According to PBEsol, a hexagonal NiFe(11-20) slab [P-6m2] (8.6 Å slab) has a net magnetization of 1.70 μB per atom.
According to PET-OMat-S (machine-learned potential), monoclinic ordered MoS<sub>0.25</sub>Te<sub>1.75</sub> [Pm] (remark: doubtful: it includes the strain energy of another functional's geometry) has a heat of formation of -0.26 eV/atom.
According to r²SCAN, a C54 titanium digermanide(001) slab (11.0 Å slab) (remark: doubtful: it includes the strain energy of another functional's geometry) has a surface energy σ of 1.68 J m⁻².
At the PBE level, Ruddlesden–Popper cesium tetrachlorocadmate [I4/mmm] shows a G<sub>VRH</sub> of 7.26 GPa, an isotropic Young's modulus in the Voigt–Reuss–Hill (VRH) scheme of 19.01 GPa, a C<sub>11</sub> of 30.80 GPa, a C<sub>12</sub> of 7.23 GPa, a C<sub>13</sub> of 10.72 GPa and a C<sub>33</sub> of 30.61 GPa.
At the PBE level, a hexagonal WMo<sub>2</sub>C<sub>3</sub>(11-20) slab [P-6m2] (8.6 Å slab) (remark: doubtful: it includes the strain energy of another functional's geometry) shows a surface energy σ of 3.60 J m⁻².
At the GLLB-SC level, the (110) surface of rock-salt CsF [Fm-3m] (6.3 Å film) shows a calculated min. direct gap of 10.38 eV.
According to PBEsol, a sheet of TiSSe has a work function φ of 5.51 eV.
At the PET-MAD-S 1.6 (machine-learned potential) level, tetragonal In<sub>2</sub>AsN [P-4m2] shows a mean atomic volume of 21.3 Å³ per atom.
According to PBE+D3(BJ), a neutral S vacancy (site 3 of 3) in WVS3Se [P3m1] (24-atom cell) has a density of states within about 0.4 eV of the Fermi energy of 0.313 states/eV per atom, a DOS spin polarization near E<sub>F</sub> of -16.19 %, a M<sub>tot</sub> per cell of 3.203 μB and a largest atomic spin magnetic moment of 0.648 μB.
At the HSE06 level, a β-silicon carbide(110) slab (H-capped slab of thickness 4.6 Å) shows a calculated bandgap of 3.75 eV. Experiment gives bulk SiC (β (cubic, diamond-type), F-43m) a band gap of 2.2 eV.
According to PBEsol, Vac<sub>V</sub><sup>0</sup> (next to 1 F and 5 O) in orthorhombic V<sub>6</sub>O<sub>7</sub>F<sub>5</sub> [Amm2] (periodic cell with 36 atoms) has a density of states within about 0.4 eV of the Fermi energy of 0.461 states/eV per atom, a DOS spin polarization near E<sub>F</sub> of 90.77 %, a M<sub>tot</sub> per cell of 17 μB and a largest atomic spin magnetic moment of 1.524 μB.
According to r²SCAN, a CuAl2-type Zr<sub>2</sub>Fe(101) slab (10.4 Å slab) has a work function φ of 3.78 eV.
At the r²SCAN level, Ga4AlP4N [Cm] shows an effective mass of electrons of 0.15 mₑ.
According to PET-OMat-S (machine-learned potential), the (110) surface of Ca3SnH2 [Cmcm] (20.7 Å film) has a surface energy σ of 0.62 J m⁻².
According to HSE06, a (110) film of K2SiF6 (about 12 Å thick) has an ionization potential (IP) of 10.02 eV.
According to PBE, Na substituting for Zr in ZrNi2 [Fd-3m] (1 in 8) has a ΔE<sub>sub</sub> of 1.31 eV.